First-principles data

At the r2SCAN on HSE06 geometries level, a titanium–zirconium defect pair (Ti_Hf–Zr_Hf) in o-hafnium oxide (Pca2₁, #29) (charge +1, spin 1/2, about C1 symmetry, nucleus: Hf with 7 O at 2.03 to 2.26 Å, 2.26 Å from the atom with the most spin) (remark: hardly checked against measurements for such a metal; a lower, rearranged state exists; the electron may be partly the host's own; the isotropic part lacks core polarization) shows a ¹⁷⁷Hf isotropic hyperfine parameter a_iso of -9.48 MHz and a ¹⁷⁷Hf anisotropic hyperfine parameter b (A∥ = a + 2b) of 0.32 MHz.